Calculated properties

Task: estimate the DFT-r2SCAN result for neutral Hᵢ in Fe₃Pt₂Ni₃ [P4mm, #99] (32-atom cell).
Answer: density of states within about 0.4 eV of the Fermi energy 0.672 states/eV per atom, spin polarization around the Fermi energy -58.54 %, total magnetic moment per cell 48.52 μB and maximum local spin moment 3.259 μB

Task: estimate the DFT (LDA) result for neutral Cu_Pd in PdCu₂In [P4/mmm, #123] (32-atom cell).
Answer: density of states within about 0.4 eV of the Fermi energy 0.371 states/eV per atom